Computed values

DFT (LDA) predicts that ordered Hf$_{0.5}$Zr$_{0.5}$O$_{2}$ in Pc (-1% biaxial strain in the (100) plane) has a strain energy E$_{s}$ of 3.001 meV per atom and an average of the two in-plane principal stresses (tension taken as positive) of -4.058 GPa. AM05 gives lithium indium oxide (LiInO$_{2}$) in I4$_{1}$/amd (+2.4% biaxial strain in the (001) plane, other dimensions held) a strain energy E$_{s}$ of 11.39 meV per atom and an average of the two in-plane principal stresses (tension taken as positive) of 6.295 GPa. WC gives B1 ZnO (+0.5% biaxial strain in the (001) plane) (remark: doubtful: it includes the strain energy of another functional's geometry) a strain energy E$_{s}$ of 0.599 meV per atom. DFT-PBE predicts that Li2SnF6 in P-31m (+1% uniaxial strain along [11-20], other dimensions held) has a strain energy E$_{s}$ of 0.287 meV per atom and a uniaxial stress (+ tensile, − compressive) of 0.877 GPa. PET-MAD-S 1.6 (machine-learned potential) predicts that ordered In$_{0.5}$Ga$_{0.5}$Se in I222 (-2% biaxial strain in the (001) plane) has a strain energy E$_{s}$ of 4.383 meV per atom and an average of the two in-plane principal stresses (tension taken as positive) of -1.397 GPa. DFT-PBEsol predicts that L12 NiAu$_{3}$ in Pm$\bar{3}$m (-1.5% uniaxial strain along [110]) has a strain energy E$_{s}$ of 1.052 meV per atom and a uniaxial stress (+ tensile, − compressive) of -1.638 GPa. MACE-MPA-0 (machine-learned potential) gives ordered Sn$_{0.3}$Si$_{0.2}$Ge$_{0.5}$ in R3m (+0.8% uniaxial strain along [0001]) a strain energy E$_{s}$ of 0.427 meV per atom and a uniaxial stress (+ tensile, − compressive) of 0.662 GPa. DFT-PBE predicts that HfTaNbZrO$_{8}$ in Cmm2 (+3% uniaxial strain along [100], other dimensions held) has a strain energy E$_{s}$ of 12.75 meV per atom and a uniaxial stress (+ tensile, − compressive) of 10.78 GPa.